DFT results

formula; space group; system; functional; remark; result
tungsten carbide (WC); P-6m2; B at a vacancy trap on the W sublattice, nearest neighbors of B: 2 C; DFT (r2SCAN); -; "shortest boron-carbon distance 1.55 Å; off-centre distance of boron from the closest ideal tungsten site (vacated) 1.39 Å"
F-43m GaAs host with yttrium incorporated at 1.56% of the gallium lattice positions (3.4×10²⁰ cm⁻³); -; periodic dopant array, charge state q = 0, cell fixed to the undoped r2SCAN lattice, local symmetry -43m; DFT (r2SCAN); not checked against measurements; "average distance from Y to its nearest neighbors 2.704 Å; displacement of the Y atom from its ideal lattice site 0.00 Å; average first-shell distance around the replaced atom in the undoped lattice 2.454 Å"
titanium (Ti); P6₃/mmc; one phosphorus atom captured by a single vacancy, P coordinated by 12 Ti, vacancy formation energy included, P referenced to gas-phase P2; r2SCAN+rVV10 on rescaled r2SCAN geometries; not checked against measurements; "solution energy E_sol excluding zero-point energy -2.99 eV; zero-point-corrected dissolution energy (zero-point term from r²SCAN) -2.98 eV"
gallium phosphide (GaP); -; V_P–Te_P center, charge +1, spin 1/2, about C1 symmetry, nucleus: Te with 4 Ga at 2.62 to 2.89 Å, part of the defect, 4.24 Å from the atom with the most spin; hybrid DFT (HSE06); this charge is never the stable one; "net unpaired spin inside the atomic Voronoi polyhedron 0.011 electrons; net s-electron spin within the atom's projector augmented-wave sphere 0.002 electrons; p-orbital spin population in the atom's PAW sphere 0.008 electrons"
pristine Ta(110); -; "Si atom (in SiH; bonded to H, and to 4 Ta of the surface) of reacted SiH2Cl2 (split into SiH (on Ta), H (on Ta) and 2 × Cl (on Ta)), 0.81 nm⁻² coverage"; RPBE ΔSCF on r2SCAN+rVV10 geometries; "its lab check passed, but had no case like this; other products may be lower"; binding energy of the Si 2p3/2 photoemission line (zero at the Fermi level, calibrated using one measured line) 98.27 eV
bare (111) slab of bixbyite-phase In₂O₃; -; "surface In atom (bonded to 6 O; 1.0 Å below the adsorbate-free surface's top heavy atom) beside reacted WF6 (split into F5W (on In and O) and F (on In)), 0.56 nm⁻² coverage"; r2SCAN on r2SCAN+rVV10 geometries; other products may be lower; "atoms-in-molecules (AIM) charge on In in the ground state 1.96 e; final-state Bader charge of In, including the core-hole charge 2.41 e"
tetragonal (P42/nmc) ZrO2 with La on 12.5% of the cation sites and W on 6.25% of the cation sites; -; stress-free, one quasi-random Zr26La4W2O64 cell; DFT (LDA); "not checked against measurements; the tetragonal cell is distorted, and is tetragonal only on average"; "shortest pseudocubic lattice parameter 5.092 Å; intermediate pseudocubic lattice constant 5.136 Å; long-axis lattice parameter of the pseudocubic cell 5.182 Å"
wurtzite GaN; P63mc; interstitial P, neutral, 1 unpaired electron, 1e20 defects/cm³; HSE06 (partly with r2SCAN force constants) + T-matrix and Boltzmann transport; "the same calculation in r2SCAN missed its lab check; leaves out scattering by the defect's spin or reorientation; from a small supercell, whose images affect the defect strongly"; "lattice thermal conductivity perpendicular to the c axis at 300 K 102 W/mK; lattice thermal conductivity along the c axis at 300 K 104 W/mK"